According to r²SCAN, MgRhIn2 (Cmcm) has a G of 22 GPa and a Young's modulus (Y) of 60 GPa.